Calculated properties

r²SCAN gives TaVO$_5$ (tantalum vanadium oxide) [P2$_1$/m, no. 11] (at p = 10 GPa) a longest distance from V to its first shell of neighbours of 1.973 Å and a change in volume of -4.992 %.